* Ba2Zr6BCl17 (space group #87): r²SCAN+rVV10 electron effective mass in the ab plane 2.9 m0, me* along c 14 m0
* KCaPS4 (space group P21/m): r²SCAN+rVV10 energy above the convex hull 0.0 meV atom⁻¹, E_coh per atom 4.05 eV atom⁻¹, density ρ 2.33 g/cm^3
* TaNb5C4 (space group #12): r²SCAN L* (CIELAB colour) 77, redness (a*) 0.00, b* value 4, CIE 1976 a,b chroma 4
* Pt2Zn13 (space group #2): r²SCAN elastic constant C24 2.4 GPa, elastic constant C25 -18.9 GPa, elastic constant C26 0.9 GPa, elastic constant C34 5.7 GPa, elastic constant C35 5.9 GPa, elastic constant C36 16.9 GPa